O6SnV2 (space group P-31m) | LDA | calculated bandgap 0.00 eV
ordered Mg0.25Zn0.75Se (space group P-43m), neutral vacancy on the Zn sublattice, 32-atom supercell, elemental reference states | PBEsol | energy of formation 3.48 eV
BNi2Pd (space group Cmcm), (001) surface, thickness t = 13.3 Å | r²SCAN | workfunction 4.16 eV
CLiO2 (space group P21/c), neutral vacancy on the C sublattice, 32-atom supercell, elemental reference states | PBEsol | energy of formation 3.40 eV
vanadium oxytrifluoride (VOF3) (space group P21/c), 2D sheet, 1L | HISS | calculated minimum vertical band gap 6.443 eV
Ga3N2Y7 (space group P2/m), In incorporated on the Ga sublattice (12-fold site), 1 out of 6 | r²SCAN+SOC | substitutional energy -0.21 eV
AsPtSr (space group I41md), K incorporated on the Sr sublattice, 1 out of 10 | HSE06 | DOS within ~0.4 eV of E_F 0.357 states/eV per atom
Na2AgCl3 (space group I4/mmm), (110) surface, 11.1 Å film | N12-SX | calculated minimum vertical band gap 4.098 eV